Formula; Case; Method; Remark; ΔE_ads of the pre-reaction complex (negative when bound) [eV]; Reaction energy after byproduct desorption, relative to the separated reactants [eV]; Energy change on going from infinitely separated reactants to surface-bound products, before any desorb [eV]; Volatile by-product desorption energy [eV]
α-cristobalite SiO2(101) surface with 4.9 single silanol groups/nm²; "reaction O-SiHMe2* + H2O → O-SiMe2(OH)* + H2 (co-reactant's ligand exchange; following O-H* + SiH2Me2 → O-SiHMe2* + H2; the grafted Si is bonded to one O of the surface), 1.63 nm² cell"; HSE06-D3(BJ)//r2SCAN+rVV10 with a ωB97M-V cluster correction; not checked against measurements; -0.64; -1.37; -1.45; 0.08